DFT results

| Crystal | Case | Functional | Remark | Result |
|---|---|---|---|---|
| rutile cell of 8 TiO<sub>2</sub> formula units in which 2 Ga and 2 Ta occupy Ti sites | energetically most favorable arrangement found, stress-free monoclinic cell (Cm), referred to ideal rutile axes with a ≤ b | DFT (PBEsol) | the same calculation in PBEsol on the r2SCAN+rVV10 structure missed its lab check | high-frequency dielectric constant along a 5.95; high-frequency relative permittivity ε<sub>∞</sub> in the b direction 5.95; electronic (ion-clamped) permittivity along c 6.76 |
| Be-alloyed rock-salt MgO containing 1 Be in place of Mg per 16 formula units | (001) film clamped to the lattice of TiN, space group Cm, pseudocubic axes a ≤ b, single domain at 0 K and fixed strain | DFT (PBEsol) | the same calculation in r2SCAN+rVV10 missed its lab check; r2SCAN+rVV10 misses the rise in permittivity seen in real (Be,Mg)O films | average static dielectric constant 10.5; total (electronic + ionic) out-of-plane dielectric constant 10.3; static dielectric constant ε<sub>0</sub> in the a direction 10.6; static dielectric tensor component ε<sub>bb</sub> 10.6; static dielectric constant along c 10.3 |